Compound & Space group & Case & Theory & Remark & Result \\
\hline
one V atom on free-standing pristine monolayer 1T-SnS2 & - & at its deepest site & r²SCAN+rVV10 & - & absolute out-of-plane displacement from the sheet mid-plane 0.06 Å; electrons lost by V according to Bader charge analysis 1.44 e; Hirshfeld magnetic moment of V 2.19 Bohr magnetons; N↑ − N↓ 3 Bohr magnetons; closest V–S distance 2.44 Å; closest V–Sn distance 3.07 Å \\
AlN(0001) with 3/4 ML NH$_{2}$ and 1/4 ML NH$_{3}$ on the top-layer Al atoms & - & reaction N-H* + MoO2Cl2 → N-MoO2Cl* + HCl, 1.00 nm² supercell, gas pressure 10 Pa & transition-state theory on optB88-vdW//r²SCAN+rVV10 & r2SCAN+rVV10 missed its lab check on sticking probabilities; a higher saddle may lie on the way; a lower path may exist; includes a surface proton's move; other bonds change too; the polar slab has an unscreened field; the saddle may be that of another motion & Arrhenius E$_{a}$ of the reaction from the adsorbed state at 250 °C 0.67 eV; log10 of the surface reaction rate constant relative to the adsorbed state, k in s⁻¹, T = 250 °C 6.9 \\
tungsten & Im$\bar{3}$m & N trapped at a vacancy, nitrogen with 5 W in its first coordination shell & r2SCAN & - & nearest N–W separation 2.04 Å; N offset from the closest perfect-lattice W position (a vacancy) 1.36 Å \\
isolated Ir adatom at an W-alloyed B-type step edge on Ir(111) (W in alternate edge sites) & - & - & PBEsol & the same calculation in r2SCAN+rVV10 missed its lab check on metal adatoms; the added element's arrangement is assumed & adatom adsorption energy at the lower step edge, referenced to the isolated atom (negative if bound) -7.729 eV \\
wurtzite gallium(III) nitride & - & boron-fluorine pair ($\mathrm{B_{Ga}}$–$\mathrm{F_{N}}$), charge +2, Cs symmetry, local vibrational mode: the 2nd highest of 9 & RPBE at r²SCAN's lattice & - & ν$_{harm}$ 943 cm⁻¹ \\
short-circuited Cr(110)/wurtzite AlN(0001)/Cr(110) capacitor & - & single-domain film of 8 cation layers, sharp interfaces, bcc Cr electrodes strained to the film lattice & PBEsol on r²SCAN+rVV10 geometries & the same calculation in HSE06 missed its lab check & Schottky barrier for electrons Φ$_{Bn}$ (P away from the contact) 1.72 eV; electron SBH at the interface on the head side of the polarization vector 2.47 eV; hole barrier height for polarization directed away from the interface 2.52 eV; hole barrier Φ$_{h}$ at the interface with positive bound polarization charge 1.77 eV \\
a-SiO$_{2}$ terminated by OH at an areal density of 4.1 nm⁻² & - & loss peak (mostly the O-H stretch of hydrogen-bonded OH bonded to Si) in the infrared difference spectrum (after less before, reacting groups only, field normal to the surface, 20 cm-1 line width) of the step O-H* + SiMe2(NMe2)2 → O-SiMe(NMe2)2* + CH4, cell area 1.5 nm² & r²SCAN+rVV10 & not checked against measurements; one small patch, and a learned potential made the glass; the product may have lower forms & decrease in IR intensity per cell (single-line equivalent, matched by peak height) 12 km/mol \\
Me-amd adsorbed on Si-terminated CoSi2(111) & - & Me-amd: N,N'-dimethylacetamidinate & r²SCAN+rVV10//rev-vdW-DF2 & the same calculation in rev-vdW-DF2 missed its lab check & ΔE$_{form}$ with CH$_{4}$, NH$_{3}$ and H$_{2}$ gases as the energy reference 3.33 eV \\
wurtzite GaN with Sc on 37.5% of the cation sites & - & stress-free, one quasi-random Ga30Sc18N48 cell, lowest unconstrained path found for polarization reversal in 48 formula units & LDA & not checked against measurements & energy barrier to polarisation reversal, ΔE$_{b}$ 75.8 meV per formula unit \\
(111) surface of silicon with one F atop every top-layer Si atom & - & etch step (*Si)3Si• + CH2F2(g) → (*Si)3SiF + CH2F(g) (the dangling bond taking F from CH2F2), 1.15 nm² surface cell & r²SCAN+rVV10 & - & d(Si–F) of the new bond in the product 1.60 Å \\
gas-phase reaction GeMe3(nPr) → GeHMe3 + propene & - & - & PBE0-D3(BJ) & not checked against measurements & ΔH^‡(298 K), single step 365.1 kJ/mol; activation entropy ΔS‡ at T = 298 K and p = 1 bar for a single step 0 J/(mol K) \\
attack of HF(aq) that breaks the Si–N bond of Si(NH$_{2}$)$_{3}$-N(SiH$_{3}$)$_{2}$ (a cluster representing silicon nitride) & - & with 3 extra explicit water molecules and 1 M etchant, via an associative route & LC-ωPBE-D3(BJ)/SMD//B3LYP-D4 & this method missed its lab check & free energy of the pre-reaction complex with respect to the isolated reactants at 25 °C 2.3 kJ/mol; ΔG of TS1 for Si-F bond formation at 25 °C with respect to the separate reactants 12.2 kJ/mol; G(first intermediate, adduct) − G(separated reactants) at 25 °C -36.9 kJ/mol; ΔG‡ of TS2 (2 H transfers) measured from the separated reactants at 25 °C 0.6 kJ/mol; Gibbs free energy of the second intermediate (adduct) relative to the separated reactants at 25 °C -5.2 kJ/mol; Gibbs energy ΔG of transition state 3 (silicon–oxygen bond formation) at 25 °C with respect to the reactants at infinite separation 21.0 kJ/mol \\